Hf2TaS4Te2 [P3m1], Sb substituting for Te (next to 3 Ta), 1 in 8; r²SCAN; DOS within ~0.4 eV of E$_F$ 0.329 states/eV per atom
MnPd14Au [P4/mmm], neutral Au-on-Pd antisite (site 3 of 5), 32-atom cell; GGA-PBEsol; DOS within ~0.4 eV of E$_F$ 1.379 states/eV per atom; spin polarisation in the vicinity of the Fermi level 5.64 %; total spin magnetic moment of the cell 10.14 Bohr magnetons; largest on-site spin moment 3.969 Bohr magnetons
HfZrBiSb [P-3m1]; HSE; DOS within ~0.4 eV of E$_F$ 0.304 states/eV per atom
orthorhombic ZrPt$_4$HgAu$_3$ [Fmm2, No. 42]; WC; DOS within ~0.4 eV of E$_F$ 0.377 states/eV per atom